Calculated properties

Compound	Space group	Case	measured	Functional	Remark	EA [eV]
cadmium(II) chloride (CdCl2)	-	selenium incorporated on the chlorine sublattice in a sheet, 1-in-24 replacement	-	r2SCAN	doubtful	6.68
δ-GaSe	P63mc	sheet, 2 layers	GaSe (phase not stated): electron affinity 3.35 eV	LDA	-	4.42
cubic lithium sulphide	-	(111) surface, 6.6 Å thick	-	PBEsol	-	1.21
monoclinic LiAsSe2	C2/m	(110) surface, 10.8 Å thick	-	HSE06@PBE	doubtful: the cells may differ in a second way, such as a distortion that only some of them made, so their differences needn't come from the stated change	4.59
monoclinic AlNO4	P21	(100) surface, 7.8 Å thick	-	PBEsol	-	5.75
monoclinic Al2Ga4Sb3As3	Cm	(010) surface, 18.8 Å thick	-	PBE	-	4.17
ZrO2	C2/m	(100) surface, 6.3 Å film	ZrO2 (phase not stated): electron affinity 2.5 eV	LDA	-	3.51
rhombohedral FeCrBr6	R3	sheet, 2L	-	rev-vdW-DF2	not the ground state	6.38
ZnSiP2	R3m	(11-20) surface, 3.8 Å film	-	PBEsol	-	4.35
tetragonal chalcocite (cuprous sulfide)	-	(001) surface, 7.8 Å thick	Cu2S (phase not stated): electron affinity 4.25 eV	PBEsol+D3(BJ)	-	3.71
rhombohedral BiSbSeTe2	R3m	sheet, 2L	-	r²SCAN+D4	doubtful	4.12
trigonal ordered InSe0.5S0.5	P-3m1	sheet, 1 layer thick	-	PBE+D3(BJ)	doubtful	4.58